- α-cristobalite SiO2(101) surface with 4.9 single silanol groups per nm², those unreacted O-H bonds that were held in place (3 per cell) around the step O-SiMe3* + HfCl4 → O-HfCl3* + SiMe3Cl (earlier: SiMe3(NMe2) binds at O-H and loses NMe2 as HNMe2), A_cell = 1.6 nm²: finite-field PBEsol (remark: not checked against measurements; the product may have lower forms; each bond is taken as a local mode) ΣI_IR of their stretches (after the step, E ∥ surface normal) 30 km/mol
- otherwise H-passivated Si(001)-(2×1) surface, those unreacted Si-H bonds that were held in place (14 per cell) around the step GeH3* → GeH* + H2(g) (at the two atoms of one dimer (Ge-GeH3 and Ge-H)), A_cell = 2.4 nm²: finite-field PBEsol (remark: not checked against measurements; the product may have lower forms; each bond is taken as a local mode) ΣI_IR of their stretches (after the step, E ∥ surface normal) 166 km/mol